Within GGA-PBE, Ba₂SnTiO₆ (barium tin titanium oxide) (R3̄m) (in the Pb₂SnTiO₆ lattice) is found to have a lowest ω_opt(Γ) (< 0 if imaginary) of 114.5 cm^-1, an average high-frequency dielectric constant of 5.289, a mean long-wavelength refractive index of 2.300 and a double refraction (ne − no) of 0.006.

InGa₅P₅Sb (P3m1) was studied in GFN1-xTB (tight binding), where its lowest ω_opt(Γ) (< 0 if imaginary) equals 29.03 cm^-1.

Within PET-OMAD-S (machine-learned potential), a two-dimensional (2D) nanosheet of NbS₂ (niobium sulfide) is found to have a lowest ω_opt(Γ) (< 0 if imaginary) of 226.0 cm^-1.

NaNbS₂ (sodium niobium sulfide) (P6₃/mmc) (biaxially strained by +1.5% in the (101̄0) plane) was studied in GGA-PBE, where its lowest ω_opt(Γ) (< 0 if imaginary) equals 47.03 cm^-1.

wurtzite BeO (P63mc) (+2% uniaxial strain along [11-20]) was studied in GGA-PBEsol, where its lowest ω_opt(Γ) (< 0 if imaginary) equals 321.9 cm^-1 and its average high-frequency dielectric constant equals 3.128. In the lab, unstrained BeO (P63mc) shows an electronic permittivity of 2.9 (from n squared).

InCuO (indium copper oxide) (C2/m) was studied in SevenNet-l3i5 (machine-learned potential), where its lowest ω_opt(Γ) (< 0 if imaginary) equals -87.75 cm^-1.

Within rev-vdW-DF2, HfNbCN (P4/mmm) is found to have a lowest ω_opt(Γ) (< 0 if imaginary) of 174.7 cm^-1.

CsRbCl₂ (cesium rubidium chloride) (P4/mmm) was studied in GGA-PBEsol, where its lowest ω_opt(Γ) (< 0 if imaginary) equals 34.20 cm^-1, its average high-frequency dielectric constant equals 2.860, its mean long-wavelength refractive index equals 1.691 and its double refraction (ne − no) equals 0.003.